Simulation summary

We ran LDA (VWN) on palladium oxide (PdO2) (P-3m1) and found that its reciprocal of the direction-averaged inverse hole effective mass is 3.354 m_0.
When AgMg2AlO4 (I-42m) is calculated with DFT-PBEsol, the reciprocal of the direction-averaged inverse hole effective mass is 1.913 m_0, the Hill shear modulus is 39.89 GPa, the polycrystalline Young's modulus (Hill) is 108.1 GPa, the elastic constant C11 is 165.5 GPa and the elastic constant C12 is 111.5 GPa.
When sodium cadmium tin telluride (Na2CdSnTe4) (I-4) is calculated with DFT (LDA), the reciprocal of the direction-averaged inverse hole effective mass is 0.360 m_0.
When K2CdGeSe4 (I-42m) is calculated with DFT-r2SCAN, the reciprocal of the direction-averaged inverse hole effective mass is 0.946 m_0.